## rhombohedral Ca2Y3In3Te8 in R-3m, #166
r²SCAN results
magnetization M: 0.0 μ_B/atom

## hexagonal Cu3Ga in P63/mmc, #194
r²SCAN, at 300 K with vibrations results
V(300 K) from r2SCAN with phonon contributions: 12.34 Å^3/atom

## TlIn3F6 in P4/mmm, (102) surface
r²SCAN+rVV10 results
remark: perhaps lowered by a distortion
surface energy σ: 0.2 J/m²

## monoclinic HfTi3N5 in C2/m, #12
r²SCAN results
average volume per atom: 10 Å^3/atom

## Hf3TaNi2 in Fd-3m
r²SCAN results
bulk modulus: 157 GPa

## Sr7Sn2Bi2 in R-3m, temperature: 900, bands: hse06, carriers: holes, doping: 19
AMSET without the carriers' screening of phonons (r²SCAN's bands fitted to HSE06's, with spin-orbit coupling) results
p-type Seebeck coefficient S (10¹⁹ cm⁻³, 900 K, AMSET): 451 μV K⁻¹
p-type PF_max (AMSET, 900 K): 1.7 μW/(cm K²)
(S²σ)_max for hole doping along the highest-PF axis (AMSET, T = 900 K): 2.1 μW/(cm K²)
AMSET peak σS² along the most favorable axis divided by σS² along the least favorable axis at equal p-type doping and 900 K: 2.3
peak p-type ZT at 900 K with an assumed lattice thermal conductivity: 0.15

## orthorhombic LaZnAlP2O in Pmn21, #31
HSE06 results
phonon thermal conductivity in the direction of highest conductivity at 300 K from HSE06 Boltzmann transport calculations: 5.03 W/m-K

## tetragonal KAg2SbS4 in I-42m, #121
HSE06 results
remark: with a line 89% as strong at 215 cm⁻¹
HSE06 frequency of the most intense IR mode: 383 1/cm